Calculated properties

According to r2SCAN, an O atom (bonded to 1 In and 2 Zn; 3.51 Å from the defect) at an O vacancy (charge +2; the missing O was bonded to 2 In and 1 Zn; nearest metals Zn at 2.4 Å, Zn at 2.8 Å, In at 2.9 Å, Ga at 3.9 Å and Zn at 4.0 Å) in low-density a-InGaZnO$_4$ model with ρ = 4.75 g·cm⁻³ (remark: such values missed their lab check; a learned potential made the glass; includes a lasting rearrangement of the glass) has an oxygen-17 quadrupolar coupling C_Q of 4.78 MHz and a quadrupolar asymmetry of 0.69.

According to PBEsol, pseudomorphic V on Ir(100) (remark: the same calculation in r2SCAN+rVV10 missed its lab check on wetting; the program warned about an electronic state) has a monolayer binding energy per adatom, relative to atoms in vacuum, for the first ML (> 0 if bound) of 6.41 eV.

At the TASK on r2SCAN geometries level, 3C-SiC (F-43m) with B on 6.25% of the Si sites (3.0×10²¹ cm⁻³) (periodic array of neutral dopants, at the undoped r2SCAN lattice, no spin-orbit coupling) (remark: not checked against measurements) shows an energy shift of the top of the valence band on doping, with the cores of the host atoms lined up of 0.266 eV, a spectral weight retained by the valence band edge of 97 %, a B contribution to the valence band maximum of 2.1 %, a conduction-band shift ΔE$_c$ relative to the undoped crystal, aligned at the host cores of 0.257 eV, a conduction-band-edge spectral weight after doping of 99 % and a projection of the CBM state onto B of 1.0 %.

At the r2SCAN+rVV10 level, one Ar atom in amorphous C$_{96}$H$_{54}$ (a-C:H, [H] = 36 at.%) (bottleneck site of one cell, centred 1.72 Å from the nearest atom of the original gas-free glass, encircled by 24 C ring atoms, nearest contact argon to hydrogen at 2.09 Å) (remark: the glass is a bond-switching model) shows a length of the diffusive jump over the energy barrier of 4.7 Å, a largest net host-atom displacement for the hop across the barrier of 0.4 Å, a diffusion barrier of that individual hop from its less stable site, with coarser settings of 1.22 eV and an energy barrier for that single jump from its lower-energy side at coarser settings of 1.79 eV.

According to HSE06 on r2SCAN geometries, a Zn atom (bonded to 4 O at 1.94 to 2.04 Å) in amorphous indium gallium zinc oxide with an atomic ratio of In:Ga:Zn = 2:1:3 (quenched sample no. 1, free of defects) (remark: such values missed their lab check; a learned potential made the glass) has a C_Q(⁶⁷Zn) of -22.3 MHz.

According to r2SCAN molecular dynamics, the Mg PKA in MgO (Fm$\bar{3}$m, no. 225) (single 35.7 eV recoil event in a 184-atom cell at 0 K, 6-fold O coordination, launched ~3° from [110] and 43° from the vector to a bonded neighbour, initial line of flight passing 0.1 Å from the Mg atom 3.0 Å ahead) has an E$_{kin}$ of the PKA at 3.34 fs of 33.50 eV, an E$_{kin}$ of the PKA at 4.69 fs of 31.21 eV, an E$_{kin}$ of the PKA at 6.76 fs of 26.52 eV, an E$_{kin}$ of the PKA at 10.54 fs of 17.00 eV, an E$_{kin}$ of the PKA at 15.17 fs of 3.56 eV and an E$_{kin}$ of the PKA at 23.27 fs of 0.22 eV.

At the PBE0-D3(BJ)//ωB97X-D3(BJ) level, the gas-phase dissociative ionization e⁻ + AlCpCl2 → AlCl2⁺ + Cp + 2 e⁻ (remark: not checked against measurements) shows a thermochemical onset at 0 K of 11.30 eV.

At the PBEsol on r2SCAN geometries level, the model's 17 Ta atoms bonded to five O in the amorphous Ta2O5 in a stack of metal-insulator-metal stack (amorphous Ta$_2$O$_5$, TiN(001) electrodes, O excess of 5.2 atoms/nm²) (remark: atoms' shifts narrowly missed their lab check; one small model of the interface; the shift's zero is unsure by a few tenths of an eV) shows a mean Ta 4f initial-state CLS with respect to the average line position 3–5.5 Å from the metal in a-Ta$_2$O$_5$ of -0.12 eV, a minimum Ta 4f initial-state CLS with respect to the average line position 3–5.5 Å from the metal in a-Ta$_2$O$_5$ of -0.54 eV and a max. initial-state Ta 4f BE shift vs. the mean BE in a-Ta$_2$O$_5$, 3–5.5 Å from the metal of 0.21 eV.